First-principles data

RbO (Immm), (100) face, 10.4 Å thin film by DFT (r2SCAN) => VBM depth below vacuum 2.13 eV
Ge (P43212), (001) face, d_slab = 7.2 Å, hydrogen termination by hybrid DFT (HSE06) => VBM depth below vacuum 5.52 eV